{"compound": "Ag2In2SiS6", "space_group": "Cc", "system": "(010) surface, ending in S (out of SiS4) over SiS3 (out of SiS4) and Ag", "method": "r²SCAN", "filled surface states above valence top [eV]": 0.12, "tensile surface stress averaged over directions [N/m]": 0.0}
{"compound": "C8H10BaN2O7", "space_group": "C2/c", "system": "(110) face, H termination above BaHO", "method": "r2SCAN+rVV10", "filled surface states above valence top [eV]": 0.53, "tensile surface stress averaged over directions [N/m]": 0.1}